amorphous InGaZnO$_{4}$ with a low mass density of 5.53 g cm⁻³, 24 Ga atoms, non-defective cell, melt-quench realization 1 / DFT (r2SCAN) (remark: not checked against measurements; a learned potential made the glass) / mean initial-state 1s binding energy of the 20 Ga atoms bound to 4 O minus that of all Ga atoms -0.02 eV / mean initial-state 1s binding energy of the 4 Ga atoms bound to 5 O minus that of all Ga atoms 0.10 eV